Computed values

compound	space group	system	method	computed VBM–CBM gap [eV]	experimental value
In4Se3S	P3m1	-	HSE06@PBE	1.00	-
CoNiGe2	Pmc21	uniaxially strained by +1% along [010]	DFT (LDA)	0.00	-
scandium aluminate	R3c	-	B3LYP	6.89	-
AgCrZrSe4	P2/m	-	HSEsol	0.59	-
LiCuI2	P4/mmm	-	rSCAN	0.00	-
MoNi	P4/mmm	+0.8% biaxial strain parallel to (001)	DFT (LDA)	0.00	-
gallium selenide	-	sheet, under an in-plane biaxial strain of -1.2%	DFT-PBE	2.09	-
SnSiO4	P2	under 3 GPa	HSE06@PBE	4.04	-
AuO2	P42/mnm	-	PBE+D3(BJ)	0.00	-
In4TeSeS2	-	sheet	BLYP	0.97	-
WC-type niobium nitride	-	-1.5% biaxial strain parallel to (0001)	LAK	0.00	unstrained NbN (δ, cubic, Fm-3m): band gap 0 eV (a metal, no gap)
Cd2SeTe	P-4m2	-1.6% biaxial strain parallel to (001)	HSE06@PBE	1.18	-